First-principles data

We ran DFT (r2SCAN) on a Zn atom (with a share of the trapped electrons; neighbours O at 1.93, 2.04 and 2.05 Å; nearest metal Zn at 2.48 Å; 4.13 Å from the defect) at interstitial H (charge -1; as a hydroxyl; nearest metals Zn at 2.3 Å, Zn at 2.4 Å, Zn at 2.6 Å, Zn at 2.7 Å and Ga at 3.0 Å) in amorphous gallium zinc oxide with an atomic Ga:Zn ratio of 1:2 (remark: a learned potential made the glass; metals trap two of the electrons, and in HSE06 such forms are almost never as stable as charge +1; includes a lasting rearrangement of the glass) and found that its gain of s electrons in the atom's sphere (relative to the same atom without the defect) is 0.07. When a Zn atom (with a share of the trapped electrons; neighbours O at 2.01, 2.04 and 2.14 Å; nearest metal In at 2.67 Å; 4.14 Å from the defect) at an O vacancy holding one H (charge -1; as H on metal; the missing O was bonded to 3 In; nearest metals In at 2.1 Å, In at 2.6 Å, In at 2.6 Å, Ga at 2.6 Å and Ga at 3.1 Å) in amorphous In-Ga-Zn oxide (In:Ga:Zn = 2:1:3) is calculated with DFT (r2SCAN) (remark: a learned potential made the glass; the structure isn't a minimum in HSE06; it may ionize in a larger cell; metals trap two of the electrons, and in HSE06 such forms are almost never as stable as charge +1), the gain of s electrons in the atom's sphere (relative to the same atom without the defect) is 0.07. We ran DFT (r2SCAN) on an In atom (with a share of the trapped electrons; neighbours O at 2.17, 2.17, 2.18 and 2.48 Å; nearest metal Zn at 2.59 Å; 2.36 Å from the defect) at an O vacancy holding one H (charge -1; as H on metal; the missing O was bonded to 2 In and 2 Zn; nearest metals Zn at 2.0 Å, In at 2.0 Å, Zn at 2.2 Å, In at 2.4 Å and Zn at 3.1 Å) in amorphous multicomponent oxide with In, Ga and Zn cations in a mole ratio of 5:1:6 (remark: a learned potential made the glass; it may ionize in a larger cell; metals trap two of the electrons, and in HSE06 such forms are almost never as stable as charge +1) and found that its gain of s electrons in the atom's sphere (relative to the same atom without the defect) is 0.22. When an In atom (with a share of the trapped electrons; neighbours O at 2.15, 2.15, 2.20, 2.28 and 2.33 Å; nearest metal In at 2.96 Å; 3.13 Å from the defect) at interstitial H (charge -1; as a hydroxyl; nearest metals Ga at 2.4 Å, In at 2.6 Å, In at 2.7 Å, In at 2.8 Å and In at 2.9 Å) in amorphous In-Ga oxide (In:Ga = 3:1) is calculated with DFT (r2SCAN) (remark: a learned potential made the glass; metals trap two of the electrons, and in HSE06 such forms are almost never as stable as charge +1; includes a lasting rearrangement of the glass), the gain of s electrons in the atom's sphere (relative to the same atom without the defect) is 0.05. When a Ga atom (with a share of the trapped electrons; neighbours O at 1.83 and 1.95 Å; H at 2.14 Å; nearest metal In at 2.68 Å; 2.06 Å from the defect) at an O vacancy holding one H (charge -1; as H on metal; the missing O was bonded to 3 Ga; nearest metals Ga at 1.5 Å, Ga at 2.1 Å, Ga at 2.4 Å, Ga at 3.7 Å and Ga at 3.8 Å) in amorphous multicomponent oxide with In, Ga and Zn cations in a mole ratio of 1:4:1 is calculated with DFT (r2SCAN) (remark: a learned potential made the glass; metals trap two of the electrons, and in HSE06 such forms are almost never as stable as charge +1), the gain of s electrons in the atom's sphere (relative to the same atom without the defect) is 0.24.